{"compound": "a-Al₂O₃/a-InGaZn₄O₇ stack", "system": "O vacancy with added 2 F (charge 0; 0.9 Å into the amorphous Al2O3 from the interface; nearest its centre are F at 0.8 Å, Al at 1.5 Å and F at 1.7 Å) in a stack", "method": "PBEsol on HSE06 geometries", "remark": "atoms' shifts narrowly missed their lab check; one small model of the interface", "initial-state Al 2p binding-energy shift caused by the defect (one atom 3.6 Å from the defect's centre) [eV]": 0.08, "initial-state Zn 2p binding-energy shift caused by the defect (one atom 3.7 Å from the defect's centre) [eV]": 0.00, "initial-state O 1s binding-energy shift caused by the defect (one atom 3.8 Å from the defect's centre) [eV]": -0.01, "initial-state O 1s binding-energy shift caused by the defect (one atom 3.9 Å from the defect's centre) [eV]": -0.67, "initial-state O 1s binding-energy shift caused by the defect (one atom 4.0 Å from the defect's centre) [eV]": 0.05, "initial-state O 1s binding-energy shift caused by the defect (one atom 4.1 Å from the defect's centre) [eV]": 0.00}